Calculated properties

SrCaTi2O6 in I-42m by BEEF-vdW → theoretical smallest direct gap 2.215 eV
cubic Rh₃Ga in #221, (111) facet, 8.8 Å thin film by DFT-LDA → density of states within about 0.2 eV of the Fermi level 1.191 states/eV per atom
rhombohedral MgZr₃Rh₄ in #166, (112̄0) facet, 4.6 Å thin film by hybrid DFT (HSE06) → theoretical band gap 0.00 eV
MnIn2S2Se2 in Cm, Cu substituting for Mn, 1 in 4 by PET-OMat-S (machine-learned potential) (remark: doubtful) → substitution energy 0.76 eV